With DFT-r2SCAN, we obtain for trigonal TiPtB (space group P-3m1) a magnetic moment of 0.0 μB/atom.